Calculated properties

1. [Hf(O2)(OH)4(H2O)]²⁻ dianion in the aqueous phase, distorted pentagonal bipyramidal, singlet, ligand bound by 2 O; ligand, in any protonation state: peroxide: B3LYP-D4/C-PCM with no outer waters Hf-O(ligand) coordination bond length 2.089 Å, minimum Hf–OH bond distance 2.121 Å, maximum Hf–OH bond distance 2.140 Å, Hf–OH2 bond length 2.450 Å